Calculated properties

r2SCAN shifted to the HSE06 gap run on La2SiO4(CO3) (P-1) finished: n∞ = 1.80, electronic dielectric constant = 3.23, 589 nm refractive index = 1.82, double refraction at long wavelengths = 0.084, birefringence value (Δn) at λ = 589 nm = 0.088, νd = 58
r2SCAN+rVV10 shifted to the HSE06 gap run on CsSCN (Pnma) finished: n∞ = 1.78, electronic dielectric constant = 3.16, 589 nm refractive index = 1.82, double refraction at long wavelengths = 0.267, birefringence value (Δn) at λ = 589 nm = 0.298, νd = 28
r2SCAN+U shifted to the HSE06 gap run on Sr2CrSnO6 (C2/m) finished: n∞ = 2.12, electronic dielectric constant = 4.49, 589 nm refractive index = 2.23, double refraction at long wavelengths = 0.166, birefringence value (Δn) at λ = 589 nm = 0.245, energy at which direct absorption first reaches 1 per micrometre = 2.38 eV
r2SCAN+rVV10 shifted to the HSE06 gap run on C9H20Br4ClN (I-4) finished: n∞ = 1.76, electronic dielectric constant = 3.10, 589 nm refractive index = 1.80, double refraction at long wavelengths = 0.022, birefringence value (Δn) at λ = 589 nm = 0.027, νd = 24